Task: estimate the hybrid DFT (HSE06) result for BaSrZnSb2 [Cmc21].
Answer: minimum optical phonon frequency ω<sub>min</sub> at the Γ point (imaginary modes negative) 53.08 cm⁻¹

Q: What does DFT (r2SCAN) give for Se2 Sn1 Zn1 [P6<sub>3</sub>mc, hexagonal]?
A: The harmonic mean of the directional hole effective masses is 0.460 m0.

Task: estimate the QSGW result for TaRhSn [F-43m].
Answer: calculated minimum direct band gap 2.044 eV

Q: What does DFT-PBEsol give for Si2 Sn1 [I-4m2, tetragonal]?
A: The shear modulus (VRH average) is 43.22 GPa, the polycrystalline Young's modulus (Hill) is 107.6 GPa, the single-crystal elastic constant C11 is 134.3 GPa, the single-crystal elastic constant C12 is 28.17 GPa and the single-crystal elastic constant C13 is 49.04 GPa.